With PBE0-D3(BJ), we obtain for the gas-phase reaction TaCl(NMe2)4 → TaCl(NMe2)3 + NMe2 a Ta-L bond length in the reactant (L = leaving ligand, bound through N) of 2.019 Å, a cumulative Wiberg-Mayer bond order of the leaving ligand to the remaining fragment of 0.92, a reciprocal of the compliance constant of the bond that breaks of 293 N/m, a Q_Bader(L), L = leaving ligand, reactant geometry of -0.51 e and a non-ZPE-corrected dissociation energy to fragments in their unrelaxed geometries of 417 kJ/mol.

Calculations on the gas-phase reaction Ta(NtBu)(NH2)3 → Ta(NtBu)(NH2)2 + NH2 with PBE0-D3(BJ) yield a Ta-L bond length in the reactant (L = leaving ligand, bound through N) of 1.991 Å, a cumulative Wiberg-Mayer bond order of the leaving ligand to the remaining fragment of 0.99, a reciprocal of the compliance constant of the bond that breaks of 342 N/m, a Q_Bader(L), L = leaving ligand, reactant geometry of -0.58 e and a non-ZPE-corrected dissociation energy to fragments in their unrelaxed geometries of 457 kJ/mol.

Calculations on the gas-phase reaction TaCl5(NMe3) → TaCl5 + NMe3 with PBE0-D3(BJ) yield a Ta-L bond length in the reactant (L = leaving ligand, bound through N) of 2.491 Å, a cumulative Wiberg-Mayer bond order of the leaving ligand to the remaining fragment of 0.32, a reciprocal of the compliance constant of the bond that breaks of 63 N/m, a Q_Bader(L), L = leaving ligand, reactant geometry of 0.11 e and a non-ZPE-corrected dissociation energy to fragments in their unrelaxed geometries of 167 kJ/mol.

With PBE0-D3(BJ), we obtain for the gas-phase reaction TaF5(NHMe2) → TaF5 + HNMe2 a Ta-L bond length in the reactant (L = leaving ligand, bound through N) of 2.325 Å, a cumulative Wiberg-Mayer bond order of the leaving ligand to the remaining fragment of 0.37, a reciprocal of the compliance constant of the bond that breaks of 122 N/m, a Q_Bader(L), L = leaving ligand, reactant geometry of 0.15 e and a non-ZPE-corrected dissociation energy to fragments in their unrelaxed geometries of 191 kJ/mol.